Simulation summary

Formula; Symmetry; Case; Theory; Remark; Result
CaLa₂Te₃; P3̄m1, No. 164; -; HSE06; -; electronic density of states near the Fermi level (within about 0.2 eV) 0.339 states/eV per atom
Pt₂Al₃; P3̄m1, No. 164; point defect Ti_Pt, site fraction 1/18; rev-vdW-DF2; doubtful: it includes the strain energy of another functional's geometry; energy of substitution 3.6 eV